DFT results

Calculations on Ag6(PF6)F6 [R-3] with r2SCAN yield an average self-force constant of Ag of 85 N/m, an average self-force constant of P of 800 N/m and an average self-force constant of F of 136 N/m.
Calculations on Al₃Y₅C₄ [P4/mbm] with r2SCAN yield an average self-force constant of Y of 162 N/m, an average self-force constant of Al of 140 N/m and an average self-force constant of C of 154 N/m.
With r2SCAN, we obtain for TcSr₂O₄ [I4/mmm] an average self-force constant of Sr of 107 N/m, an average self-force constant of Tc of 508 N/m and an average self-force constant of O of 180 N/m.
With r2SCAN+U, we obtain for PdFe₂MgO₆ [R3] an average self-force constant of Mg of 175 N/m, an average self-force constant of Fe of 236 N/m, an average self-force constant of Pd of 561 N/m and an average self-force constant of O of 211 N/m.
With r2SCAN, we obtain for PtSr₂H₆ [Cmce] an average self-force constant of Sr of 85 N/m, an average self-force constant of Pt of 299 N/m and an average self-force constant of H of 71 N/m.
With r2SCAN, we obtain for Zn₂Sr₂O₂TeSe [P3m1] an average self-force constant of Sr of 99 N/m, an average self-force constant of Zn of 126 N/m, an average self-force constant of O of 142 N/m, an average self-force constant of Te of 109 N/m and an average self-force constant of Se of 93 N/m.
Calculations on Bi2SiO5 [Cmc21] with r2SCAN yield an average self-force constant of Bi of 204 N/m, an average self-force constant of Si of 684 N/m and an average self-force constant of O of 235 N/m.
Calculations on Sr₃O₆S [Cmc2₁] with r2SCAN yield an average self-force constant of Sr of 139 N/m, an average self-force constant of S of 1190 N/m and an average self-force constant of O of 271 N/m.
Calculations on KPrSe₂O₈ [P2₁/c] with r2SCAN yield an average self-force constant of K of 36 N/m, an average self-force constant of Pr of 193 N/m, an average self-force constant of Se of 952 N/m and an average self-force constant of O of 264 N/m.
Calculations on L12 Mn3Ge [Pm-3m] with r2SCAN yield an average self-force constant of Mn of 128 N/m and an average self-force constant of Ge of 120 N/m.
Calculations on half-Heusler FeTaSb with r2SCAN yield an average self-force constant of Ta of 242 N/m, an average self-force constant of Fe of 251 N/m and an average self-force constant of Sb of 237 N/m.
With r2SCAN, we obtain for MgCa₂BaSi₂O₈ [P3̄] an average self-force constant of Ba of 113 N/m, an average self-force constant of Ca of 126 N/m, an average self-force constant of Mg of 177 N/m, an average self-force constant of Si of 746 N/m and an average self-force constant of O of 269 N/m.
Calculations on half-Heusler PtTiGe [F4̄3m] with r2SCAN yield an average self-force constant of Ti of 194 N/m, an average self-force constant of Pt of 217 N/m and an average self-force constant of Ge of 158 N/m.
With r2SCAN+rVV10, we obtain for Rb3KNa2Bi2 [P3m1] an average self-force constant of Rb of 23 N/m, an average self-force constant of K of 20 N/m, an average self-force constant of Na of 22 N/m and an average self-force constant of Bi of 40 N/m.
With r2SCAN+rVV10, we obtain for MnMg₃Te₄ [P4̄m2] an average self-force constant of Mg of 81 N/m, an average self-force constant of Mn of 88 N/m and an average self-force constant of Te of 96 N/m.
Calculations on Ca₂TeF₂ [I4/mmm] with r2SCAN yield an average self-force constant of Ca of 94 N/m, an average self-force constant of Te of 63 N/m and an average self-force constant of F of 83 N/m.
Calculations on HgGeS [P3m1] with r2SCAN+rVV10 yield an average self-force constant of Hg of 9 N/m, an average self-force constant of Ge of 118 N/m and an average self-force constant of S of 127 N/m.
With r2SCAN, we obtain for minium (Pb₃O₄) an average self-force constant of Pb of 205 N/m and an average self-force constant of O of 141 N/m.
Calculations on NbBaO₂N [P4mm] with r2SCAN yield an average self-force constant of Ba of 109 N/m, an average self-force constant of Nb of 477 N/m, an average self-force constant of O of 163 N/m and an average self-force constant of N of 253 N/m.
Calculations on Co(VO)2(PO4)2 [P21/c] with r2SCAN+U yield an average self-force constant of Co of 184 N/m, an average self-force constant of V of 486 N/m, an average self-force constant of P of 973 N/m and an average self-force constant of O of 335 N/m.
Calculations on SnSr₂O₄ [P4₂/ncm] with r2SCAN yield an average self-force constant of Sr of 114 N/m, an average self-force constant of Sn of 461 N/m and an average self-force constant of O of 166 N/m.
Calculations on BaSc3(BO3)4 [R32] with r2SCAN yield an average self-force constant of Ba of 114 N/m, an average self-force constant of Sc of 176 N/m, an average self-force constant of B of 557 N/m and an average self-force constant of O of 293 N/m.
With r2SCAN, we obtain for SnNa₂F₆ [P4₂/mnm] an average self-force constant of Na of 61 N/m, an average self-force constant of Sn of 586 N/m and an average self-force constant of F of 129 N/m.
Calculations on AlTi₂C MAX phase [P6₃/mmc] with r2SCAN yield an average self-force constant of Ti of 258 N/m, an average self-force constant of Al of 87 N/m and an average self-force constant of C of 271 N/m.
With r2SCAN, we obtain for Zn₂HgMgS₄ [I4̄2m] an average self-force constant of Mg of 117 N/m, an average self-force constant of Hg of 77 N/m, an average self-force constant of Zn of 101 N/m and an average self-force constant of S of 137 N/m.
Calculations on AgCsBr₂ [P4/nmm] with r2SCAN+rVV10 yield an average self-force constant of Cs of 21 N/m, an average self-force constant of Ag of 45 N/m and an average self-force constant of Br of 44 N/m.
With r2SCAN+rVV10, we obtain for PtS₂ [R3̄m] an average self-force constant of Pt of 353 N/m and an average self-force constant of S of 180 N/m.
Calculations on Mg4P6N12S [I-43m] with r2SCAN yield an average self-force constant of Mg of 155 N/m, an average self-force constant of P of 795 N/m, an average self-force constant of N of 463 N/m and an average self-force constant of S of 125 N/m.
Calculations on CaGeWO6 [P-31c] with r2SCAN yield an average self-force constant of Ca of 101 N/m, an average self-force constant of Ge of 415 N/m, an average self-force constant of W of 626 N/m and an average self-force constant of O of 247 N/m.
With r2SCAN+U, we obtain for Fe₂MnF₆ [P4₂/mnm] an average self-force constant of Mn of 164 N/m, an average self-force constant of Fe of 187 N/m and an average self-force constant of F of 100 N/m.
Calculations on Al₄Pr₃Si₆ [P3̄m1] with r2SCAN yield an average self-force constant of Pr of 109 N/m, an average self-force constant of Al of 116 N/m and an average self-force constant of Si of 139 N/m.
With r2SCAN+rVV10, we obtain for V₂P₄S₁₃ [P1̄] an average self-force constant of V of 178 N/m, an average self-force constant of P of 363 N/m and an average self-force constant of S of 165 N/m.